Within DFT (r2SCAN), alpha-BiFeO<sub>3</sub> (at p = 2 GPa) is found to have a change in volume of -1.706 %.
Within DFT (PBE), Te<sub>2</sub>MoO<sub>9</sub> in No. 123 (at p = 2.5 GPa) is found to have a change in volume of -1.435 %.